With rev-vdW-DF2, we obtain for AlH(CH$_3$)_ad on the IrAl(110) facet terminated by both Al and Ir and already bearing Cl adatoms at an areal density of 7.8 nm⁻² (surface cell area 1.02 nm²) (remark: the layer rearranges into a higher form than its reference, and a lower one may exist) a net Bader charge of the adsorbate of 1.22 e, a work-function difference between the surface with and without the adsorbate of -0.11 eV and a highest-frequency harmonic mode of the adsorbate of 3036 cm-1.

With PBE0-D3(BJ) on r2SCAN+rVV10 geometries, we obtain for the reaction Nb-O + HF → Nb-F + H-O of one molecule with one Nb-O bond in Nb$_2$O$_5$ in the amorphous state (for one representative 1.9 Å Nb–O bond, attacked Nb coordinated by 6 O, leaving O by 3 Nb, at 106° and 131° to the breaking bond) (remark: barely checked against measurements; a learned potential made the glass; probably about 0.2 eV too low, to judge by coupled cluster on molecules; the search is unsure in glasses with a metal; the attacked bond doesn't fully break) a transition state energy E$_{TS}$ (referenced to the free gas and pristine glass) of 0.39 eV.

With HSE06 hybrid DFT, we obtain for a Si vacancy near the interface between SiO$_2$ and relaxed Si$_{0.5}$Ge$_{0.5}$(001) (Si$_{0.5}$Ge$_{0.5}$ side, 4.9 Å from interface 2, Ge_2Si_2 site, E$_F$ at Si$_{0.5}$Ge$_{0.5}$ VBM, Si chemical potential from Si) (remark: one site in one model; a nearby site is lower; a lower state of another sort isn't counted; not checked against measurements) a formation energy (q = -1) of 3.36 eV.

Calculations on the aluminum–zinc complex (Al$_{\mathrm{Ga}}$–Zn$_{\mathrm{Ga}}$) in gallium(III) nitride (net spin moment: 1 μB for charge 0, 0 μB for charge -1) with HISS + one-dimensional multiphonon theory with HSE06 coupling (remark: from an extrapolated curve; other routes probably dominate; such values missed their lab check badly, and real capture can be far faster) yield a σ$_p$ (direct multiphonon, 300 K, q = -1) of 1.3e-15 cm².